First-principles data

[r2SCAN+rVV10] YPuCl₆ [C2, #5]: Pu spin moment magnitude (with SOC) = 4.54 μ_B, total spin moment M_spin with spin–orbit coupling (SOC) = 4.85 μB per formula unit
[r2SCAN+rVV10] BaSrRhGa [R3m, #160]: modulus of elasticity in shear = 7.0 GPa, modulus of elasticity = 19.2 GPa, Poisson ratio = 0.37, density = 4.80 g/cc, modulus of hydrostatic compression = 22.6 GPa, universal anisotropic index = 3.0